Computed values

| Formula | Space group | Theory | Remark | Result |
|---|---|---|---|---|
| Cs2Er2W2SiO12 | P212121 | PBE0 | - | volume per atom 18.6 Å³ per atom |
| orthorhombic Ag2 Ga1 Rb3 S4 | Pna21, #33 | HSE06 | - | calculated band gap 3.07 eV |
| hexagonal C3 Si1 | P63mc, #186 | r²SCAN | - | static relative permittivity 8.0 |
| rhombohedral La3 O14 Pr1 Sn4 | R-3m, #166 | r²SCAN | 4f levels left out | calculated band gap 3.51 eV |